1. bixbyite In2O3 (space group Ia-3), interstitial O, charge -1, spin 1/2, about C1 symmetry, nucleus: In with 7 O at 2.15 to 2.33 Å, 2.15 Å from the atom with the most spin: HSE06 (remark: this charge is never the stable one; the isotropic part lacks core polarization) principal ¹¹⁵In hyperfine value (smallest in size) -165 MHz, principal ¹¹⁵In hyperfine value (middle in size) -169 MHz, principal ¹¹⁵In hyperfine value (largest in size) -178 MHz